Computed values

compound	space group	method	formation energy [eV per atom]
Y3ScBi4O12	Pm, #6	MACE-MPA-0 (machine-learned potential)	-2.4